Q: What does PBE0-D3(BJ) on r2SCAN+rVV10 geometries give for the reaction B-O + HCl → B-Cl + H-O of one molecule with one B-O bond in amorphous Si30B8O72 (borosilicate glass, 4 B : 15 Si) (at one 1.37 Å bond picked for a low transition state, with the attacked B bonded to 3 O, and the leaving O to 1 B and 1 Si at an angle of 130° to the bond) (remark: not checked against measurements; the glass is a bond-switching model)?
A: The energy of the molecule beside the bond before it reacts (relative to the free gas and the empty glass) is -0.47 eV.

Q: What does r2SCAN on r2SCAN+rVV10 geometries give for the reaction S-S + NH3 → S-NH2 + H-S of one molecule with one S-S bond in amorphous-phase GeS2 (at one 2.06 Å bond picked as typical, with the attacked S bonded to 1 S and 1 Ge, and the leaving S to 1 S and 1 Ge at an angle of 94° to the bond) (remark: not checked against measurements; a learned potential made the glass; other bonds change too; includes a lasting rearrangement of the glass)?
A: The energy of the molecule beside the bond before it reacts (relative to the free gas and the empty glass) is -0.09 eV.

Task: estimate the r2SCAN on r2SCAN+rVV10 geometries result for the reaction Al-N + NH3 → Al-NH2 + H-N of one molecule with one Al-N bond in amorphous-phase Al3O3N (at one 1.88 Å bond picked for a low transition state and for a low product, with the attacked Al bonded to 4 O and 1 N, and the leaving N to 4 Al at angles of 89°, 109° and 110° to the bond) (remark: not checked against measurements; a learned potential made the glass; other bonds change too; the search is unsure in glasses with a metal).
Answer: energy of the molecule beside the bond before it reacts (relative to the free gas and the empty glass) 0.70 eV

Task: estimate the PBE0-D3(BJ) on r2SCAN+rVV10 geometries result for the reaction Al-O + CH3OH → Al-OCH3 + H-O of one molecule with one Al-O bond in amorphous-phase LaAlO3 (at one 1.75 Å bond picked as typical, with the attacked Al bonded to 4 O, and the leaving O to 2 Al and 2 La at angles of 85°, 121° and 126° to the bond) (remark: not checked against measurements; a learned potential made the glass; other bonds change too; the search is unsure in glasses with a metal).
Answer: energy of the molecule beside the bond before it reacts (relative to the free gas and the empty glass) 2.20 eV

Q: What does rev-vdW-DF2 on r2SCAN+rVV10 geometries give for the reaction B-C + CH3OH → B-OCH3 + H-C of one molecule with one B-C bond in SiBCN (amorphous, 8 at% H, model formula Si28B24N54C8H10) (at one 1.6 Å bond picked as typical, with the attacked B bonded to 2 N and 1 C, and the leaving C to 4 B at angles of 108°, 118° and 119° to the bond) (remark: not checked against measurements; the glass is a bond-switching model; this glass's gap and easiest reactions may be those of defects)?
A: The energy of the molecule beside the bond before it reacts (relative to the free gas and the empty glass) is -0.86 eV.

Task: estimate the r2SCAN+rVV10 result for the reaction Si-O + NH3 → Si-NH2 + H-O of one molecule with one Si-O bond in amorphous-phase ZrSiO4 (at one 1.64 Å bond picked as typical, with the attacked Si bonded to 4 O, and the leaving O to 2 Si at an angle of 120° to the bond) (remark: not checked against measurements; a learned potential made the glass; other bonds change too; the search is unsure in glasses with a metal).
Answer: energy of the molecule beside the bond before it reacts (relative to the free gas and the empty glass) -0.61 eV

Task: estimate the PBE0-D3(BJ) on r2SCAN+rVV10 geometries result for the reaction Si-Si + H2 → Si-H + H-Si of one molecule with one Si-Si bond in SiOₓ glass (x = 1.5, simulated as Si44O66) (at one 2.34 Å bond picked as typical, with the attacked Si bonded to 2 O and 2 Si, and the leaving Si to 4 Si at angles of 96°, 97° and 104° to the bond) (remark: not checked against measurements; the glass is a bond-switching model).
Answer: energy of the molecule beside the bond before it reacts (relative to the free gas and the empty glass) 0.27 eV

Task: estimate the r2SCAN on r2SCAN+rVV10 geometries result for the reaction Si-Si + HBr → Si-Br + H-Si of one molecule with one Si-Si bond in SiOₓ glass (x = 1.75, simulated as Si40O70) (at one 2.37 Å bond picked for a low transition state, with the attacked Si bonded to 3 O and 1 Si, and the leaving Si to 3 O and 1 Si at angles of 107°, 110° and 112° to the bond) (remark: not checked against measurements; the glass is a bond-switching model).
Answer: energy of the molecule beside the bond before it reacts (relative to the free gas and the empty glass) 0.16 eV

Task: estimate the PBE0-D3(BJ) on r2SCAN+rVV10 geometries result for the reaction Si-O + H2S → Si-SH + H-O of one molecule with one Si-O bond in amorphous porous organosilicate (SiCOH) with a 2:3 molar ratio of methyl groups to silicon (Si27C18O45H54 structural model) (at one 1.63 Å bond picked for a low product, with the attacked Si bonded to 3 O and 1 C, and the leaving O to 2 Si at an angle of 151° to the bond) (remark: not checked against measurements; the glass is a bond-switching model).
Answer: energy of the molecule beside the bond before it reacts (relative to the free gas and the empty glass) -0.43 eV